[HSE06] Ac2RaO4 (Fd-3m): volume per atom = 22.8 A^3/atom
[PBEsol against the same mixture relaxed again] PbPd9 (Cmmm), compare: mixture: PBEsol energy relative to the mixture of competing phases = 16 meV/atom
[r²SCAN] Nb2Fe3Ru (P63/mmc): mass density = 8.90 g/cc, energy relative to competing phases = 54 meV/atom, cohesive energy per atom = 5.61 eV/atom, density of states at the Fermi energy = 0.97 per eV per atom
[r2SCAN+rVV10] Cu4SO4Se (P-1): volume per atom = 12.8 A^3/atom
[r²SCAN] Ba4IrO6(O2) (P3121): K0 = 89 GPa
[r²SCAN] WY2N4 (Fd-3m), spin-unpolarized: formation enthalpy = -1.29 eV/atom
[r2SCAN+U] lithium manganate(V) (Pmn21): volume per atom = 10.3 A^3/atom
[r²SCAN] Ni3CaSe4 (R-3m): volume per atom = 18.4 A^3/atom